[a tunnelling model on HSE06 + SOC] Al_Si defect at film site 5 of Si/a-Ti0.50Si0.50 interface sample 9 (coordination environment: 7 Ti, 1 Si): log base 10 of the area-specific contact resistance in Ω cm² = -8.06
[LDA (SIESTA, unrelaxed, basis: double-ζ polarised, transmission mesh ang: 130)] Σ3 twist (110) molybdenum grain boundary with its tight-site Mo atom missing: specific resistance γR = 1.085 fΩ m²
[r2SCAN (our DFT code, relaxing)] Mo Σ7(123) GB + C_i (site 3): GB segregation energy E_seg per defect = -1.54 eV, excess volume ΔV/A = 0.473 Å, specific resistance γR = 0.9813 fΩ m²
[r2SCAN (VASP, relaxed, k points: 6)] B-for-Si substitution at plane 5, site 1 (4-fold coordinated by Si) in a-Ti0.50Si0.50-on-Si contact sample 1: segregation energy E_seg from the bulk = -0.553 eV, n-SBH change = 0.859 eV, volume change on adding the dopant = -11.2 Å3
[PET-MAD (a learned potential)] Σ5(310) tilt boundary in molybdenum with oxygen occupying interstice 3, the large-volume host atom replaced by carbon and the small-volume host atom removed: GB segregation energy E_seg per defect = -1.54 eV, grain boundary energy (GBE) = -0.365 J m⁻², excess volume ΔV/A = 1.84 Å
[PET-MAD (a learned potential)] O2 on Cr(110) at an oxygen coverage of 3/4 ML: E_act (O2 diss.) = 0.00 eV, energy of dissociative adsorption of O2 = -7.67 eV
[PET-MAD (a learned potential)] a (20-23) grain boundary in Ru with C in hole 1 and C in hole 2: GB segregation energy E_seg per defect = -0.915 eV, grain boundary energy (GBE) = 0.55 J m⁻², excess volume ΔV/A = 0.467 Å
[PET-MAD (a learned potential)] chemisorbed O on 1 ML Ag/Au(111) strained by +10%: E_ads(O) at 1/4 ML = -1.85 eV, adsorption energy of oxygen on increasing the coverage from 1/4 to 1/2 ML = -0.866 eV, E_ads(O) from 1/2 to 1 ML = 0.189 eV, frequency of the oxygen vibration normal to the surface at 1/4 ML coverage = 307 cm-1
[PET-MAD (a learned potential)] 2-fold supercell of the molybdenum Σ3(112) grain boundary containing an open-site vacancy and interstitial oxygen at position 1: GB segregation energy E_seg per defect = -1.51 eV, grain boundary energy (GBE) = 0.34 J m⁻², excess volume ΔV/A = 0.521 Å
[a tunnelling model on HSE06 (VASP, unrelaxed)] Ga substituting for Ge in plane 1 at the interface of amorphous Ti0.33(Si,Ge)0.67 on Si0.5Ge0.5 (site 1, with 1 Ti, 2 Ge and 2 Si neighbors, sample 4): log base 10 of the area-specific contact resistance in Ω cm² = -8.76
[PET-MAD (a learned potential)] Al hopping along Si¹⁺-Si³⁺-O at a rough Si(001)/SiO2 interface (entry 16: Si-Si 2.34 Å, Si-O-Si 138°) at +1.5% strain with charge +2: site energy difference (final site minus initial site) = -0.656 eV, Em = 0.408 eV
[PET-MAD (a learned potential)] Σ5 twist (100) grain boundary in Cu with its roomy atom taken out and S for its tight atom: GB segregation energy E_seg per defect = -0.594 eV, excess volume ΔV/A = 0.938 Å
[r2SCAN (VASP, relaxed)] iodine migration via Si³⁺–Si³⁺–O in a-SiO2 with an O vacancy (entry 3, d(Si–Si) = 2.32 Å, ∠Si–O–Si = 119°): formation energy referenced to the atom in crystalline Si = -1.75 eV, Em = 2.97 eV
[PET-MAD (a learned potential)] B-segregated Σ5(310) GB of W (2-fold cell, interstitial position 1): GB segregation energy E_seg per defect = -4.14 eV, grain boundary energy (GBE) = 0.0586 J m⁻², excess volume ΔV/A = 0.413 Å
[PET-MAD (a learned potential)] (10-14) grain boundary in ruthenium with sulfur filling interstice 1 and carbon replacing the host atom at the open site: GB segregation energy E_seg per defect = -0.891 eV, grain boundary energy (GBE) = 0.517 J m⁻², excess volume ΔV/A = 0.841 Å
[r2SCAN (VASP, relaxed)] substitutional boron impurity at the a-Ti0.50(Si,Ge)0.50-on-Si0.5Ge0.5 contact (sample 2, atomic plane 4, Si site 1, first shell of 1 Ge and 3 Si): segregation energy E_seg from the bulk = -0.365 eV, n-SBH change = 0.559 eV, volume change on adding the dopant = -15.3 Å3
[PET-MAD (a learned potential, unrelaxed)] phosphorus incorporated on the silicon site surrounded by 1 Ti, 2 Ge and 2 Si (plane 2, site 3) in sample 2 of Si0.5Ge0.5 contacted with amorphous Ti0.62(Si,Ge)0.38: segregation energy E_seg from the bulk = -0.0495 eV
[LDA (Quantum ESPRESSO, on a learned potential's structure, mesh ang: 45)] (10-12) boundary between two Ru grains: grain boundary energy (GBE) = 1.09 J m⁻²
[a tunnelling model on r2SCAN (VASP, relaxed)] Sb for Si in plane 3 (site 1, with 4 Si as neighbours) at a contact of amorphous Ti0.62Si0.38 on Si, sample 2: log base 10 of the area-specific contact resistance in Ω cm² = -9.45
[a tunnelling model on HSE06 + SOC] substitutional In on Si site 4 (1 Ti and 4 Si neighbors) in layer 2 of the a-Ti0.50Si0.50/Si interface (sample 19): log base 10 of the area-specific contact resistance in Ω cm² = -9.05
[RPA (VASP)] chemisorbed O on 1 ML Os/Pt(111) strained by +8.3%: E_ads(O) at 1/4 ML = -4.02 eV, adsorption energy of oxygen on increasing the coverage from 1/4 to 1/2 ML = -3.14 eV, E_ads(O) from 1/2 to 1 ML = -1.76 eV
[r2SCAN (PySCF)] AlH + H3Si–PH2 insertion reaction: entrance-channel well depth = 51.01 kJ mol⁻¹, insertion barrier relative to separated reactants = 1.15 kJ mol⁻¹, energy change of the reaction = -168.00 kJ mol⁻¹
[kinetic Monte Carlo on r2SCAN (VASP)] O/Ir(111) (10 L O2 at 450 K): Θ(O) = 0.24 ML
[HSE06] Si hopping along Si¹⁺-O-Si⁴⁺ at a Si(110)/SiO2 interface, model A (across 8: Si-O-Si 135°) at -0.1% strain: formation energy referenced to the atom in crystalline Si = 2.75 eV, site energy difference (final site minus initial site) = 1.34 eV, Em = 1.94 eV
[PET-MAD (a learned potential, unrelaxed)] In-for-Si substitution at plane 4, site 1 (4-fold coordinated by Si) in a-Co0.50Si0.50-on-Si contact sample 3: segregation energy E_seg from the bulk = 0.197 eV
[OrbMol (a learned potential, on PBE0 structures)] AlF + H3Si–NH2 insertion reaction: entrance-channel well depth = 27.54 kJ mol⁻¹, insertion barrier relative to separated reactants = 84.81 kJ mol⁻¹, energy change of the reaction = -95.95 kJ mol⁻¹
[BEEF-vdW (Quantum ESPRESSO)] chemisorbed O on 1 ML Co/Rh(111) strained by -4%: E_ads(O) at 1/4 ML = -2.63 eV, adsorption energy of oxygen on increasing the coverage from 1/4 to 1/2 ML = -1.85 eV, E_ads(O) from 1/2 to 1 ML = -1.33 eV, Δφ(θ = 1/4 ML) = 0.68 eV
[r2SCAN (VASP, relaxed)] In-for-Si substitution at plane 2, site 4 (4-fold coordinated by Si) in a-Mo0.33Si0.67-on-Si contact sample 2: segregation energy E_seg from the bulk = -1.28 eV, n-SBH change = 0.0883 eV, volume change on adding the dopant = 11.2 Å3
[PET-MAD (a learned potential, grain ang: 18, relaxed ang: 13)] Σ13(134) grain boundary in copper with oxygen segregated to interstitial site 1: GB segregation energy E_seg per defect = -0.98 eV, excess volume ΔV/A = 0.466 Å
[ωB97M-V (PySCF, def2-TZVPD)] CF2 release from (H3C)3Si-CF3: ΔE‡ = 1.636 eV, reaction energy ΔE = 0.766 eV
[PET-MAD (a learned potential)] -4.5%-strained vanadium (110) surface with adsorbed O atoms: E_ads(O) at 1/4 ML = -6.43 eV, adsorption energy of oxygen on increasing the coverage from 1/4 to 1/2 ML = -5.33 eV, E_ads(O) from 1/2 to 1 ML = -4.12 eV, frequency of the oxygen vibration normal to the surface at 1/4 ML coverage = 551 cm-1
[r2SCAN (our DFT code)] oxygen on a monolayer of Re on Ir on Re(0001) at -2% strain: E_ads(O) at 1/4 ML = -3.54 eV, adsorption energy of oxygen on increasing the coverage from 1/4 to 1/2 ML = -3.51 eV, E_ads(O) from 1/2 to 1 ML = -3.06 eV, frequency of the oxygen vibration normal to the surface at 1/4 ML coverage = 551 cm-1